Simulation summary

Q: What does DFT-r2SCAN give for monoclinic Zn2Rb2TeO6 [C2/m, monoclinic]?
A: The electron effective mass at 6° from the normal to the ab plane is 0.51 m0 and the effective mass of electrons in the plane perpendicular to that direction is 0.37 m0.

Task: estimate the DFT-r2SCAN result for monoclinic sodium calcium americium oxide Na3Ca2AmO6 [C2/m, monoclinic].
Answer: effective mass mn* for electrons 3° away from [101] 4.2 m0, b-axis electron effective mass 6.0 m0 and effective mass mn* for electrons 3° away from [10−1] 8.0 m0

Q: What does DFT-r2SCAN give for Ca3Co2H12 [P-3m1]?
A: The conduction-band effective mass parallel to the ab plane is 0.93 m0 and the electron effective mass along the c axis is 1.7 m0.

Task: estimate the DFT-r2SCAN result for monoclinic sodium strontium hafnium sulfide Na2SrHfS4 [P2/m, monoclinic].
Answer: b-axis electron effective mass 0.29 m0, effective mass mn* for electrons 2° away from [101] 1.1 m0 and effective mass mn* for electrons 3° away from [10−1] 6.1 m0

Task: estimate the DFT-r2SCAN result for trigonal YSrIO6 [P-31c, trigonal].
Answer: conduction-band effective mass parallel to the ab plane 0.68 m0 and electron effective mass along the c axis 0.93 m0

Q: What does r2SCAN+U give for orthorhombic magnesium aluminum vanadium oxide MgAlVO4 [Imma, orthorhombic]?
A: The electron effective mass along the c axis is 3.3 m0, the b-axis electron effective mass is 3.7 m0 and the electron effective mass along a is 6.0 m0.

Task: estimate the r2SCAN+rVV10 result for C32H28F6N8O4Zn [P-1].
Answer: electron effective mass at 3° from the a axis 2.6 m0, electron effective mass m* along a direction tilted 3° from the reciprocal axis b* 20 m0 and electron effective mass at 4° from the normal to the ab plane 27 m0

Task: estimate the DFT-r2SCAN result for tetragonal zirconium palladium bismuth antimonide Zr3Pd4Bi2Sb2 [I-42m, tetragonal].
Answer: conduction-band effective mass parallel to the ab plane 0.87 m0 and electron effective mass along the c axis 0.52 m0

Q: What does r2SCAN+rVV10 give for triclinic C11H7Br2N5O6 [P-1, triclinic]?
A: The effective mass mn* for electrons 22° away from [11−1] is 4.5 m0 and the effective mass mn* for electrons 6° away from [1−11] is 11 m0.

Q: What does DFT-r2SCAN give for CsFeHfS3 [P-1]?
A: The electron effective mass along a is 0.61 m0, the effective electron mass along a direction 6° from [010] is 4.4 m0 and the electron effective mass at 6° from the normal to the ab plane is 29 m0.

Task: estimate the r2SCAN+U result for tetragonal magnesium gallium titanium oxide MgGaTiO4 [P4122, tetragonal].
Answer: conduction-band effective mass parallel to the ab plane 5.9 m0 and electron effective mass along the c axis 3.5 m0

Task: estimate the r2SCAN+rVV10 result for triclinic C19H15N3 [P-1, triclinic].
Answer: effective mass mn* for electrons 26° away from [1−11] 39 m0 and effective mass mn* for electrons 17° away from [011] 44 m0

Task: estimate the DFT-r2SCAN result for monoclinic strontium beryllium hydride SrBe2H6 [C2/m, monoclinic].
Answer: effective mass mn* for electrons 6° away from [101] 0.38 m0, effective mass mn* for electrons 2° away from [10−1] 0.42 m0 and b-axis electron effective mass 0.64 m0

Task: estimate the r2SCAN+rVV10 result for monoclinic PdSeO3 [C2/m, monoclinic].
Answer: b-axis electron effective mass 0.73 m0, electron effective mass at 19° from the a axis 0.93 m0 and electron effective mass at 19° from the normal to the ab plane 7.1 m0

Q: What does r2SCAN+rVV10 give for triclinic C24H16Br4Cu2FeN8 [P-1, triclinic]?
A: The electron effective mass at 12° from the normal to the ab plane is 3.2 m0, the electron effective mass at 16° from the a axis is 12 m0 and the electron effective mass m* along a direction tilted 12° from the reciprocal axis b* is 15 m0.

Task: estimate the r2SCAN+U result for rhombohedral indium chromium oxide In3CrO6 [R-3, rhombohedral].
Answer: conduction-band effective mass parallel to the ab plane 0.28 m0 and electron effective mass along the c axis 0.29 m0